- amorphous HfO2 with a surface OH density of 6.7 nm⁻², band of the bend of OH bonded to two Hf (mixed with the antisymmetric Hf-O stretch of OH bonded to two Hf; the 3rd highest in wavenumber of 4 such; one mode per cell) at the reacting site after the step O-H* + HfCl4 → O-HfCl3* + HCl, lateral cell size 1.2 nm²: r2SCAN+rVV10 (remark: such values missed their lab check in r2SCAN+rVV10; one small patch, and a learned potential made the glass; the product may have lower forms) vibrational frequency in the harmonic approximation 606 cm⁻¹
- the reaction CH3OH* → CH3O* + H* on Ru(0001) precovered with 1.9 chd per nm², 1.59 nm² cell, chd: 1,3-cyclohexadiene: optB88-vdW//rev-vdW-DF2 (remark: the same calculation in rev-vdW-DF2 missed its lab check on clean surfaces' barriers; the clean surface's cell may differ in width) ΔE_a,app (covered − clean), with gas-phase reference states -0.07 eV
- amorphous In-Ga-Zn oxide (In:Ga:Zn = 1:3:2), O atom (neighbours Zn at 1.87 Å (which has 4 O), Zn at 1.97 Å (4 O), In at 2.03 Å (5 O); 3.18 Å from the defect) at an O vacancy (charge +2; the missing O was bonded to 2 In and 2 Zn; nearest metals In at 2.0 Å, In at 2.2 Å, Zn at 2.7 Å, Zn at 3.2 Å and Zn at 3.7 Å), 1 eV broadening, energy scale calibrated to ZnO's measured peak: r2SCAN with half a core hole (remark: not checked against measurements; a learned potential made the glass) absolute height of the 1st of 3 peaks in the oxygen K-edge absorption spectrum 0.90 Mb, peak absorption cross section at the oxygen K edge (2nd peak out of 3) 1.09 Mb, σ_peak (O K-edge XAS, peak 3 of 3) 0.49 Mb
- a-SiO2 with 4.1 OH/nm², etch step (*O)2Si(OH)2 + HF(g) + NH3(g) → (*O)SiF(OH)2 + *OH + NH3(g) (HF breaking the Si-O back bond, with NH3 as the proton's relay), site with one Si atom initially bonded to four O atoms (1.60, 1.63, 1.64, 1.64 Å), 1.45 nm² surface cell: r2SCAN+rVV10 (remark: this method missed its lab check on barriers; a higher saddle may lie on the way; one patch of a glass that a learned potential made; one site of one small amorphous model; the saddle covers only a later part of the step; the surface is metastable, as it has a lower form) E_a from the adsorbed state 0.59 eV, TS energy relative to separated reactants -1.24 eV
- α-germanium, V(Ge)–F(i) complex, at the measured lattice, charge 0, spin 1/2, about Cs symmetry, nucleus: Ge with 4 Ge at 2.44 to 2.47 Å, 6.08 Å from the atom with the most spin, mean of 2 alike: PBEsol on HSE06 geometries (remark: sensitive to the k-mesh) net spin within the atom's Voronoi cell 0.016 electrons
- free-standing (201) slab of antipolar orthorhombic (Pbca) ZrO2 with 8 cation layers, Miller indices referred to a 10.1 × 5.3 × 5.1 Å cell, 6 H2O adsorbed per 75 Å² surface cell on each side: one-shot HSE06 on r2SCAN+rVV10 orbitals and geometries (remark: not checked against measurements; some molecules are loosely bound and turn easily; sensitive to the arrangement of H; the k-mesh can miss a band edge) average ionization potential of the two surfaces 7.76 eV, electron affinity χ (two-surface average) 2.25 eV, theoretical E_g (counting any surface states) 5.50 eV
- the reaction Rh(EtCp)(cod)* → Rh(cyclo[CH2CH2CHCHCH2CHCHCH])(EtCp)* + H* on Rh(111) precovered with 1.3 (EtCp) per nm², 1.57 nm² cell, cod: 1,5-cyclooctadiene: harmonic transition-state theory on optB88-vdW//rev-vdW-DF2 (remark: the same calculation in rev-vdW-DF2 missed its lab check on clean surfaces' barriers; any barrier to entering the layer is left out; may be too fast, as any rise to the separated fragments isn't counted) log10 of the reactive sticking probability at 300 °C, assuming no blocking by the layer 0.0
- cobalt disilicide [Fm-3m, cubic], Ga randomly substituted for Si, 2.9 defects per 100 lattice sites, i.e. 4% of the Si sublattice, static lattice, directionally averaged: r2SCAN + Kubo-Greenwood on PBEsol geometries (remark: the extrapolation to zero broadening is over 20% unsure) ρ_0 4.2 μΩ-cm, ratio of residual resistivity ρ_0 to defect content 1.4 μΩ cm per % of sites
- α-AlF3(01-12), six-coordinated site, reaction AlCl* + F* + HCl(g) → AlCl2* + HF(g) at a top Al atom (originally bonded to 6 F), lateral cell area of 1.92 nm²: rev-vdW-DF2//r2SCAN+rVV10 (remark: not checked against measurements; a state may be metastable) reaction energy of the ligand's uptake 0.87 eV
- amorphous indium gallium oxide with an atomic In:Ga ratio of 1:5, Ga atom (with a share of the trapped electrons; neighbours O at 1.89, 1.92 and 1.92 Å; H at 2.13 Å; nearest metal Ga at 2.39 Å; 1.44 Å from the defect) at an O vacancy holding one H (charge -1; as H on metal; the missing O was bonded to 1 In and 2 Ga; nearest metals Ga at 1.4 Å, Ga at 1.6 Å, In at 2.4 Å, Ga at 2.9 Å and Ga at 3.4 Å): HSE06 on r2SCAN geometries (remark: such values missed their lab check; a learned potential made the glass; metals trap two of the electrons, and in HSE06 such forms are almost never as stable as charge +1) ⁷¹Ga quadrupole coupling C_Q (eQV_zz/h) -28.9 MHz, asymmetry parameter of the nuclear quadrupole interaction 0.25
- P diffusion along the coincidence interface of Mo(001) with TiN(001), lattices matched 8:9 by surface cells, in-plane rotation 45°, TiN lattice strained to fit by -0.7% and -0.7%: RPBE (remark: the same calculation in r2SCAN missed its lab check; an idealized interface) migration energy of the substitutional phosphorus–molybdenum vacancy complex along [010] 2.34 eV, migration energy of the substitutional phosphorus–molybdenum vacancy complex along [-100] 2.34 eV, E_m of the P interstitial/interstitialcy along [010] 1.96 eV, E_m of the P interstitial/interstitialcy along [-100] 1.96 eV
- decomposition of CO* into C* and O* over Mo(321) with a pre-existing adlayer of 9.0 CO/nm², simulation cell of 1.11 nm² in the surface plane: RPBE//rev-vdW-DF2 (remark: the layer has a lower arrangement that the search missed; the surface itself rearranges; counts from the reactant's rearranged layer; the search may have missed a lower arrangement of the layer; no saddle was found on the path) gas-referenced peak energy of the proposed pathway relative to that on the bare surface 0.28 eV
- cubic Y2O3 [Ia-3], Hf on Y's site next to Zr on Y's site, charge +1, spin 1/2, on the Y site with 6 O at a mean 2.28 Å and the Y site with 6 O at a mean 2.28 Å, about C1 symmetry, nucleus: Y with 6 O at 2.23 to 2.44 Å, 3.82 Å from the atom with the most spin: PBEsol on HSE06 geometries (remark: hardly checked against measurements for such a metal; the isotropic part lacks core polarization) ⁸⁹Y isotropic hyperfine coupling constant -22.6 MHz, ⁸⁹Y uniaxial hyperfine constant (A∥ − a_iso)/2 -2.42 MHz
- F at the Σ3(112)[1-10] symmetric tilt GB in fcc Cu, with 1.6 solute atoms per square nanometre: RPBE (remark: the same calculation in r2SCAN missed its lab check) energy change on moving the solute from its most stable bulk Cu site to the most stable segregation site (negative if bound) -0.39 eV
- gas-phase dissociative ionization e⁻ + AsH(OiPr)2 → As(OiPr)2 + H⁺ + 2 e⁻: B2GP-PLYP-D3(BJ)//ωB97X-D3(BJ) (remark: not checked against measurements) thermodynamic energy threshold E_thr at 0 K 16.39 eV
- (2×1)-reconstructed Si(100) surface with each dimer atom capped by a single H, band of the C-C stretch of CH bonded to two C and Ru (mixed with the bend of CH bonded to two C and Ru; the 3rd highest in wavenumber of 3 such; 2 modes per cell) at the reacting site after the step Si-H* + Ru(EtCp)(dmpd) → Si-Ru(EtCp)* + Hdmpd (dmpd = 2,4-dimethylpentadienyl), lateral cell size 1.2 nm²: r2SCAN+rVV10 (remark: the product may have lower forms) average bond length for the stretching mode 1.438 Å, longitudinal Cartesian force constant between the bonded atoms 26.5 eV/Å², relative contribution of the named vibration to the band 47 %
- interstitial B at the coincidence interface of tetragonal MoSi2(110) with N-terminated WC-type TaN(0001), most stable site, one solute atom per 0.71 nm², matched at 4:9 surface cells, rotated by 0.1°, TaN strained by 2.8% and 2.5%: r²SCAN (remark: an idealized interface, with no sites tried inside the TaN) shortest B-N distance from the solute 1.40 Å, net Bader charge of the B solute 0.50 e, atomic volume of the B solute (Voronoi) 12.1 Å3
- AlH(CH3)2 on Al/Ni-terminated NiAl(110) + 1.2 iPr-amd/nm² precoverage, 1.64 nm² cell, iPr-amd: N,N'-diisopropylacetamidinate: r2SCAN+rVV10//rev-vdW-DF2 (remark: the same calculation in rev-vdW-DF2 missed its lab check on clean surfaces; the clean surface's cell may differ in width) weakening of adsorption relative to the clean surface (positive if weaker) 0.11 eV
- corundum (aluminum(III) oxide), Y(Al)–Zr(Al) complex, charge-state-specific ground-state geometry: DD-r2SCAN (remark: not checked against measurements) Ω_rel at q = 0 25.7 Å3
- zinc-blende GaAs [F-43m], S on As's site next to a vacancy of Ga, charge -1, spin 1/2, about Cs symmetry, nucleus: As with 4 Ga at 2.45 to 2.50 Å, 4.17 Å from the atom with the most spin, mean of 2 alike: HSE C_Q(⁷⁵As) 15.5 MHz, nuclear quadrupole coupling asymmetry η 0.67, net spin within the atom's Voronoi cell 0.041 electrons, atomic s spin population ρ_s (PAW sphere) 0.001 electrons, p-projected spin magnetization within the atom's PAW sphere 0.024 electrons
- the gas-phase abstraction RhH(PF3)4 + O → Rh(PF3)4 + OH: PBE0-D3(BJ)//ωB97X-D3(BJ) (remark: the same calculation in ωB97M-V missed its lab check on transition metals' reaction enthalpies) molar reaction enthalpy Δ_rH at T = 298 K -114.0 kJ mol⁻¹
- carborundum [P6_3mc, hexagonal], PKA on the C sublattice, 4H structure, one of the nonequivalent lattice sites, 4-fold coordinated by Si, 192-atom simulation cell, T = 0 K, initial velocity ~3° from directly away from a bonded atom, at 68° to a nearest-neighbor direction and 112° to the c-axis, aimed 1.6 Å wide of the Si atom 3.2 Å ahead: r2SCAN molecular dynamics (remark: not checked against measurements; from the kinematics of one head-on collision with a free atom) threshold Xe ion energy for any lasting displacement damage 70.3 eV, minimum incident electron energy to transfer the threshold displacement energy (any surviving defect) 107 keV
- ZrSe2/Al2Se3 heterobilayer with polar α-In2Se3-type Al2Se3, 1×1 cell on a 1×1 polar layer, mismatch taken up by the polar layer, as its dipole flips from pointing away from ZrSe2 to pointing at it: rev-vdW-DF2 (remark: not checked against measurements; rough, as the gap is nearly or fully closed; sensitive to the choice of valence shells) energy change per unit area 0.31 meV/Å²
- Al(CH3)3F adsorbed on Al/Ru-terminated RuAl(110): rev-vdW-DF2 (remark: a bond is so stretched that an adsorbate may be little more than its pieces; some starts fell apart, so it may be short-lived) adsorbate C–H bond length 1.20 Å, adsorbate Al–F bond length 1.86 Å
- Zr substituting for Cu at the (211) twin boundary in θ-CuAl2, one solute atom per 0.74 nm²: r²SCAN (remark: not checked against measurements; a lower, rearranged form isn't counted; the solute relaxes over 1 Å off that site) segregation energy at the most stable site, relative to a substitutional site in bulk CuAl2 (negative = favorable segregation) -1.23 eV
- rock-salt magnesium monoxide, Al(Mg)–N(O) complex, charge 0, atom: Al with 1 N at 1.90 Å and 5 O at 2.02 to 2.06 Å, part of the defect: r2SCAN ΔSCF (remark: such values missed their lab check, which had only other elements) Al 2p XPS chemical shift vs. Al on the Mg site (q = +1) -0.98 eV, Al 2p initial-state CLS vs. Al_Mg (q = +1) -0.86 eV, final-state component of the Al 2p CLS (vs. Al_Mg with q = +1) -0.12 eV
- the transition state of the gas-phase silylation MoO2F2 + Si2Cl6 → MoO2(SiCl3)F + SiCl3F, singlet path: ωB97X-D3(BJ) breaking Mo–F bond length 2.28 Å, breaking-bond Mo-F MBO 0.21, breaking Si-Si bond distance 2.69 Å, Mayer bond order for the silicon–silicon bond being cleaved 0.46, forming Mo–Si bond length 2.90 Å, MBO of the forming Mo–Si bond 0.42
- a Si dangling bond (backed by three Si) near the interface of HfO2 on Si(001), 0.7 Å into the Si from interface 2, the lower (001) face of Si against HfO2, total charge -1, reaction: Si-H + H in a bond of the channel → bare Si + H2: HSE06 + transition-state theory with a kT/h prefactor (remark: one path at one site in one model; the atom ends bonded to another, not bare; only one step of a longer route, starting from an intermediate; the products have a lower arrangement; this method missed its lab check) common logarithm of the zero-point-corrected back-reaction rate in s⁻¹ at 125 °C 3.1, common logarithm of the zero-point-corrected back-reaction rate in s⁻¹ at 400 °C 7.4
- gas-phase adduct of NbF5 with CH3SH preceding protonolysis to Nb(CH3S)F4 and HF, spin-zero state: PBE0-D3(BJ)//ωB97X-D3(BJ) (remark: not checked against measurements) H_rel (298 K, separated reactants as zero) -67.1 kJ mol⁻¹
- an O vacancy near the interface of amorphous La2O3 on amorphous HfO2, 3.5 Å into the amorphous La2O3 from interface 1, at a site bonded to 4 La: HSE (remark: one site in one model; a metastable level; the glass itself may hold the carrier; a lower electronic state wasn't relaxed; includes a wider rearrangement of the stack; not converged with the cell's size; this method missed its lab check) thermodynamic transition level ε(-1/-2) relative to the valence band maximum of amorphous La2O3 4.32 eV, energy from the -1/-2 transition level up to the amorphous La2O3 CBM 0.40 eV, thermodynamic transition level ε(-1/-2) relative to the valence band maximum of amorphous HfO2 5.03 eV, energy from the -1/-2 transition level up to the amorphous HfO2 CBM 0.53 eV
- halite-structured Al0.67Sc0.33N with a cation-site Hf occupancy of 2.08% and an anion-site C occupancy of 2.08%, zero pressure, one Al31Sc16HfCN47 SQS: LDA (remark: the same calculation in r2SCAN+rVV10 missed its lab check) energy above the wurtzite phase 1.5 meV per formula unit
- gas-phase reaction Ir(iPr-amd)(CO)2 → Ir(iPr-amd)(CO) + CO, iPr-amd: N,N'-diisopropylacetamidinato: a collision-limit estimate on ωB97M-V//PBE0-D3(BJ) (remark: not checked against measurements) maximum possible log10 k∞ at 400 °C, k∞ in s⁻¹ -2.2